Task: estimate the rev-vdW-DF2//r2SCAN+rVV10 result for HfI4 adsorbed on Si(100)-(2×1), with one OH and one H on each dimer, and every OH on the same side of the row (coverage 0.85 per nm², intact) (remark: not checked against measurements).
Answer: ΔE_ads (negative means binding) -0.97 eV

Task: estimate the RPBE-D3//r2SCAN+rVV10 result for the NF3 + bare siloxane-terminated α-quartz SiO2(0001) system (molecularly adsorbed at 0.70 per nm²) (remark: not checked against measurements).
Answer: ΔE_ads (negative means binding) -0.10 eV

Q: What does RPBE//rev-vdW-DF2 give for Mo((CH3)3CN)2(N(CH3)2)2 adsorbed on Mo(110) precovered with 24.0 B per nm² (1.75 nm² cell) (remark: the same calculation in rev-vdW-DF2 missed its lab check on clean surfaces; the search may have missed a lower arrangement of the layer)?
A: The binding energy to the surface (negative if bound) is -1.05 eV.

Q: What does RPBE//rev-vdW-DF2 give for Ru(0001) with adsorbed CH3CH2NHCH3 (remark: the same calculation in rev-vdW-DF2 missed its lab check)?
A: The binding energy to the surface (negative if bound) is -0.25 eV and the energy of formation from CH4(g), NH3(g) and H2(g) is 2.65 eV.

Task: estimate the r2SCAN+rVV10 result for B2H6 adsorbed on bare α-Al2O3(0001) (coverage 0.73 per nm², intact) (remark: not checked against measurements).
Answer: ΔE_ads (negative means binding) -0.66 eV

Q: What does r2SCAN+rVV10 give for SiMe3(NHSiMe3) adsorbed on Si0.5Ge0.5(100)-(2×1), with one H on each dimer atom (molecularly adsorbed at 0.82 per nm²) (remark: not checked against measurements; one random arrangement of the alloy)?
A: The ΔE_ads (negative means binding) is -0.50 eV.

Q: What does r2SCAN+rVV10 give for EtOH adsorbed on amorphous HfO2 with 6.7 OH per nm² (molecularly adsorbed at 0.84 per nm²) (remark: not checked against measurements; one small patch, and a learned potential made the glass)?
A: The ΔE_ads (negative means binding) is -1.13 eV.

Task: estimate the r2SCAN+rVV10//rev-vdW-DF2 result for CpH adsorbed on Si-terminated hexagonal MoSi2(10-11) (remark: the same calculation in rev-vdW-DF2 missed its lab check).
Answer: binding energy to the surface (negative if bound) -1.53 eV and ΔE_form (ref. CH4(g) and H2(g)) 5.23 eV

Q: What does RPBE-D3//r2SCAN+rVV10 give for Mo(CO)6 adsorbed on a free sheet of graphene (coverage 0.77 per nm², intact) (remark: not checked against measurements)?
A: The ΔE_ads (negative means binding) is -0.38 eV.

Task: estimate the RPBE result for CH3 adsorbed on bare TiN(100) (coverage 0.86 per nm², intact) (remark: the same calculation in r2SCAN+rVV10 missed its lab check).
Answer: ΔE_ads (negative means binding) -1.46 eV

Q: What does RPBE//rev-vdW-DF2 give for AlH2(dmap) adsorbed on Al/Ni-terminated NiAl(110) (dmap: 1-dimethylamino-2-propoxide) (remark: the same calculation in rev-vdW-DF2 missed its lab check)?
A: The binding energy to the surface (negative if bound) is -0.90 eV and the formation energy referenced to solid Al and gas-phase CH4, H2O, NH3 and H2 is 4.19 eV.

Task: estimate the HSE06-D3//r2SCAN+rVV10 result for SiPh(OMe)3 adsorbed on hydroxylated anatase TiO2(001), with 4.7 terminal OH per nm² (molecularly adsorbed at 0.39 per nm²) (remark: not checked against measurements; the real surface's reconstruction is left out).
Answer: ΔE_ads (negative means binding) -1.63 eV

Task: estimate the HSE06-D3//r2SCAN+rVV10 result for imidazole adsorbed on amorphous Si3N4 with 4.3 NH2 and 4.3 NH per nm² (molecularly adsorbed at 0.86 per nm²) (remark: not checked against measurements; one small patch, and a learned potential made the glass; the surface is metastable, as it has a lower form).
Answer: ΔE_ads (negative means binding) -1.03 eV

Task: estimate the RPBE//rev-vdW-DF2 result for adsorbed HCl on NiSi(111) (mixed Ni/Si termination, Cl precoverage 3.5 nm⁻²) (lateral cell area: 1.16 nm²) (remark: the same calculation in rev-vdW-DF2 missed its lab check on clean surfaces).
Answer: binding energy to the surface (negative if bound) 0.11 eV and change in adsorbate binding energy from the clean surface (positive = weakened, negative = strengthened) 0.07 eV